Computed values

According to hybrid DFT (HSE06), Mg$_2$GaAl$_2$ intermetallic (P2/m, no. 10) has a density of electronic states g(E) within roughly 0.2 eV on either side of the Fermi level of 0.326 states/eV per atom. According to hybrid DFT (HSE06), K$_5$H$_4$F (R$\bar{3}$m, no. 166) has a calculated minimum vertical band gap of 4.746 eV.